Formula & Space group & Case & Theory & Remark & Substitution energy [eV] \\
\hline
TaNbMoP$_{3}$ & P3m1, #156 & nitrogen-for-phosphorus substitution (NP) (next to 3 Nb and 3 Ta), 1 in 12 & MS1 & - & 1.31 \\
rhombohedral Ag$_3$Bi$_2$CsRb$_2$ & R$\bar{3}$m, No. 166 & point defect Hg$_{\mathrm{Ag}}$, 1 in 12 & optB86b-vdW & doubtful: it includes the strain energy of another functional's geometry & 0.17 \\
tilasite (AsCaFMgO$_4$) & - & point defect Sb$_{\mathrm{As}}$, 1 in 4 & PET-OMat-S (machine-learned potential) & - & 0.95 \\
monoclinic CGe$_3$Si & C2/m, No. 12 & point defect N$_{\mathrm{C}}$, 1 in 6 & LDA & doubtful: it includes the strain energy of another functional's geometry & -1.24 \\
orthorhombic Ga$_4$PdRh$_3$Y$_2$ & C222, No. 21 & point defect Ti$_{\mathrm{Y}}$, 1 in 6 & r²SCAN & - & 2.45 \\
hexagonal Pd$_2$Sn$_3$ & P6$_3$/mmc, No. 194 & point defect In$_{\mathrm{Pd}}$, 1 in 12 & mBEEF & doubtful: it includes the strain energy of another functional's geometry & 1.78 \\
La2Au3Zn4Ga & P-4m2 & In substituting for Zn (site 1 of 3), 1 in 16 & GGA-PBEsol & - & -0.09 \\
RuB2 & Pmmn & Al substituting for Ru, 1 in 8 & PET-MAD-S 1.6 (machine-learned potential) & - & 1.99 \\
Ni4GeSi & P4mm & Fe substituting for Ni (12-fold site), 1 in 16 & HSE06 & - & 2.40 \\
CsRbSn2O3 & R-3m & S substituting for O, 1 in 12 & TM & doubtful: it includes the strain energy of another functional's geometry & 2.08 \\
hexagonal AsCrFe & P$\bar{6}$2m, No. 189 & point defect W$_{\mathrm{Cr}}$, 1 in 9 & r²SCAN & not the ground state; doubtful: it includes the strain energy of another functional's geometry & 0.26 \\
cubic CaScZn$_4$ & F$\bar{4}$3m, No. 216 & point defect Hg$_{\mathrm{Zn}}$, 1 in 16 & r²SCAN+D3(BJ)-ATM+SOC & - & -0.15 \\
monoclinic S$_3$Zr & P2$_1$/m, No. 11 & point defect Ge$_{\mathrm{S}}$ (site 2 of 3), 1 in 24 & r²SCAN+D3(BJ) & doubtful & 2.55 \\
hexagonal AsMoNi & P$\bar{6}$2m, No. 189 & point defect Ge$_{\mathrm{As}}$ (3-fold site), 1 in 9 & GGA-PBEsol & - & -0.12 \\
CuAl2-type AgIn$_2$ & - & point defect Hf$_{\mathrm{Ag}}$, 1 in 8 & N12 & - & 0.44 \\
NbVSb4 & Cm & Ti substituting for Nb, 1 in 6 & TM & doubtful: it includes the strain energy of another functional's geometry & -0.23 \\
rhombohedral Br$_3$CsIn & R$\bar{3}$, No. 148 & point defect Ge$_{\mathrm{In}}$ (site 1 of 2), 1 in 6 & MACE-MPA-0 (machine-learned potential) & - & 0.87 \\
cubic CSc$_3$Si & Pm$\bar{3}$m, No. 221 & point defect Ni$_{\mathrm{Si}}$, 1 in 7 & GGA-PBEsol & - & 1.95 \\
rhombohedral B$_2$CLa & R$\bar{3}$m, No. 166 & point defect Ta$_{\mathrm{La}}$ (3-fold site), 1 in 6 & r²SCAN & - & 2.18 \\
tetragonal BCo$_2$ & I4/mcm, No. 140 & point defect N$_{\mathrm{B}}$, 1 in 8 & r²SCAN+rVV10 & - & 2.69 \\
high-pressure clinoenstatite (MgSiO3) & C2/c & B substituting for Si, 1 in 8 & LDA & doubtful: it includes the strain energy of another functional's geometry & 3.82 \\
D019 Fe$_3$Ga & - & point defect Si$_{\mathrm{Fe}}$, 1 in 18 & HSE06 & doubtful: it includes the strain energy of another functional's geometry & 0.04 \\
tetragonal AlPtRh$_2$ & I$\bar{4}$m2, No. 119 & point defect Pb$_{\mathrm{Al}}$, 1 in 8 & PET-OMAD-S (machine-learned potential) & - & 2.56 \\
cubic IrLi$_2$Mg & P$\bar{4}$3m, No. 215 & point defect Ca$_{\mathrm{Mg}}$ (next to 4 Ir, 4 Li and 6 Mg), 1 in 8 & HSE06 & - & 0.62 \\